Calculated properties

DFT-LDA predicts that BiNaSe2(001) surface in Fd-3m (film 9.1 angstroms in thickness) has an ionisation energy of 5.06 eV. Experiment gives SiO2 (amorphous) an ionisation energy of 9.4 eV. PBEsol+D3 predicts that α-quartz silica(0001) surface (film 5.4 angstroms in thickness) has an ionisation energy of 8.26 eV. DFT-LDA gives Cl2ITl3(11-20) surface in P-6m2 (film 6.9 angstroms in thickness) an ionisation energy of 5.66 eV. HSE06@PBE gives a sheet of InGa5Te6 in Cm (2 layers) an ionisation energy of 5.25 eV.